optB88-vdW//rev-vdW-DF2 predicts that the surface reaction HCOOH(ads) → COOH(ads) + H(ads) on Ir(211) precovered with 1.6 ethylcyclopentadienyl groups per nm² (1.82 nm² surface supercell) (remark: the same calculation in rev-vdW-DF2 missed its lab check on clean surfaces' barriers; the clean surface's cell may differ in width; the clean surface's value is doubtful) has a TS energy shift, covered minus clean surface, gas-referenced of 0.22 eV. optB88-vdW//rev-vdW-DF2 predicts that the reaction Ru(C2H5)Cp(CO)2* → Ru(C2H5)(CO)2* + (Cp)* on Ru(10-15) precovered with 8.9 CO per nm² (1.69 nm² surface supercell) (remark: the same calculation in rev-vdW-DF2 missed its lab check on clean surfaces' barriers; the barrier may be far too high, as the path may not begin at the reactant's lowest pose; DFT didn't follow the whole path; it binds differently on the clean surface; the clean surface's value is doubtful) has a TS energy shift, covered minus clean surface, gas-referenced of 2.06 eV.